r2SCAN run on K4RhIr3S8 (R-3m) finished: electric field gradient (EFG) Vzz at rhodium nuclei = 2.91 ×10²¹ V/m², asymmetry parameter η of the Rh EFG tensor = 0.00
r²SCAN+rVV10 run on Ga2CaTe4 (I422) finished: electric field gradient (EFG) Vzz at calcium nuclei = 0.46 ×10²¹ V/m², asymmetry parameter η of the Ca EFG tensor = 0.00, Ca quadrupolar coupling magnitude = 0.459 MHz, maximum calcium nuclear quadrupole resonance (NQR) frequency = 0.098 MHz, electric field gradient (EFG) Vzz at gallium nuclei = 1.04 ×10²¹ V/m², asymmetry parameter η of the Ga EFG tensor = 0.30